Computed values

Within HISS, a Pt-for-Zr substitution (PtZr) in baddeleyite (zirconia) (net spin 0 μB at charge -2 and 1 μB at charge -3) (remark: one charge is never the lowest (negative U); such barriers missed their lab check, and real ones can be far lower) is found to have a ΔE_b for electron capture, q = -2 (classical, from potential energy curves along the configuration coordinate) of 0.25 eV. The etch step (*Si)2(*SiF)SiF → the surface without it + SiF2(g) (SiF2 leaving, with its neighbour's F; biaxially strained by +2%) on Si(100)-(2×1), with one F on each dimer atom (1.23 nm² cell) was studied in rev-vdW-DF2//r2SCAN+rVV10 (remark: r2SCAN+rVV10 missed its lab check on desorption; for the first to leave a perfect terrace), where its net energy change of the reaction ending in isolated products equals 4.62 eV and its desorption energy E_des of the volatile product equals 0.37 eV. A Be–Zn defect pair (BeAl–ZnAl) in wurtzite aluminum nitride [P63mc] (charge +1, spin 3/2, about Cs symmetry, nucleus: N with 3 Al at 1.90 to 1.93 Å and 1 Zn at 2.11 Å, 5.29 Å from the atom with the most spin) was studied in r2SCAN on HSE06 geometries (remark: a lower, rearranged state exists; a state with opposed spins is lower; the ground state is unsure), where its C_Q(¹⁴N) equals 4.45 MHz and its ∫(ρ↑ − ρ↓) dV over the atom's Voronoi cell equals 0.476 electrons. the initially clean α-MoO3(010) surface after adsorption of 1.5 HCl molecules per nm² (1.29 nm² cell) was studied in r2SCAN+rVV10 (remark: the slab may be too thin), where its ΔV_vac relative to the unmodified surface, referenced to the bulk-like potential in the slab interior equals 0.00 eV. Within HSE06 on r2SCAN geometries, an O atom (bonded to 2 In and 2 Zn; 3.27 Å from the defect) at an O vacancy holding one H (charge +1; as H on metal; the missing O was bonded to 1 In, 1 Ga and 1 Zn; nearest metals Zn at 1.8 Å, In at 2.0 Å, Ga at 2.5 Å, Ga at 3.3 Å and In at 3.7 Å) in a-InGaZnO4 cooled at a rate of 3 × 10¹² K/s (remark: such values missed their lab check; a learned potential made the glass) is found to have a ¹⁷O quadrupolar coupling constant C_Q of 4.10 MHz. Within DD-r2SCAN, a S–C defect pair (S_C–C_i) in diamond (carbon) (in its lowest form at each charge) is found to have a lowest principal value of the defect elastic dipole, q = +2, Fermi energy at the valence-band maximum (expansion positive) of 27.8 eV, an elastic dipole P_mid (intermediate eigenvalue, positive for outward expansion of the crystal), charge +2, E_F = VBM of 47.1 eV and a highest principal component of the elastic dipole tensor, P_max (charge state +2, Fermi level at the valence band maximum, positive for expansion of the host) of 71.4 eV. Within PBEsol on HSE06 geometries, interstitial W in alpha-Al2O3 [R-3c] (charge +2, spin 1, about S6 symmetry, nucleus: W with 6 O at 2.08 Å and 2 Al at 2.31 Å, part of the defect and with the most spin) (remark: transition-metal guests' couplings missed their lab check; the orbital term is left out, and may be large; the isotropic part lacks core polarization) is found to have a ¹⁸³W anisotropic HFCC (A∥ − A_iso)/2 of -10.9 MHz. SiH3N(CH3)2(ads) → SiH2N(CH3)2(ads) + H(ads) on NiSi2(111) (Si termination, Cl precoverage 8.7 nm⁻²) (1.15 nm² cell) was studied in r2SCAN+rVV10//rev-vdW-DF2 (remark: the same calculation in rev-vdW-DF2 missed its lab check on clean surfaces' barriers; the surface itself rearranges; the layer rearranges into a higher form than its reference, and a lower one may exist; it binds differently on the clean surface), where its ΔE_a,app (covered − clean), with gas-phase reference states equals 1.77 eV.